Simulation summary

Crystal; Symmetry; System; Theory; Result; measured
NiAs-type MnTe; -; +1.6% biaxial strain parallel to (0001); LDA; calculated electronic band gap 0.0 eV; unstrained MnTe (NiAs type, P63/mmc): band gap = 1.3 eV (bulk crystal)
ScLaBiFeO6; R3; -; SevenNet-l3i5+D3(BJ) (machine-learned potential); volume 13 A^3/atom; -